DFT results

(101)-oriented α-cristobalite SiO₂ with a single-silanol surface concentration of 4.9 × 10¹⁴ cm⁻², Mo atom (in Cl3HMoO2; bonded to 2 O and 3 Cl, and to O of the surface) of the adsorbed product of the step O-MoCl4* + H2O2 → O-MoCl3(OOH)* + HCl (earlier: MoCl5 binds at O-H and loses Cl as HCl), surface coverage 0.61 nm⁻²
functional: HSE06 ΔSCF on r2SCAN+rVV10 geometries
remark: not checked against measurements; the product may have lower forms; about the mean of a spin-split line; functionals disagree widely; less sure for a transition metal in a compound
core-level Mo 3d5/2 binding-energy shift (relative to Mo bonded to 6 C in gaseous hexacarbonylmolybdenum): 4.25 eV

Ge(100)-(2×1):H with H–Ge–Ge–H dimers, Mo atom (in Cl2MoO2; bonded to 2 O and 2 Cl, and to Ge of the surface) of reacted MoO2Cl2 (inserted into a surface Ge-Ge bond), surface coverage 0.78 nm⁻²
functional: HSE06 ΔSCF on r2SCAN+rVV10 geometries
remark: not checked against measurements; other products may be lower; less sure, as electrons probably drifted into a level that the hole pulls down; less sure for a transition metal in a compound
core-level Mo 3d5/2 binding-energy shift (relative to Mo bonded to 2 O and 2 Cl in gaseous MoO2Cl2): -4.14 eV

Mo(110)-(2×1) with 0.5 ML of O in threefold hollow sites, Mo atom (in ClMoO2; bonded to 2 O and Cl, and to O and Mo of the surface) of the adsorbed product of the step MoO2Cl2 → MoO2Cl* + Cl*, surface coverage 0.89 nm⁻²
functional: RPBE ΔSCF on r2SCAN+rVV10 geometries
remark: not checked against measurements; the product may have lower forms; less sure for a transition metal in a compound
core-level Mo 3d5/2 binding-energy shift (relative to Mo bonded to 2 O and 2 Cl in gaseous MoO2Cl2, after adding the adsorbate-free surface's work function): -4.86 eV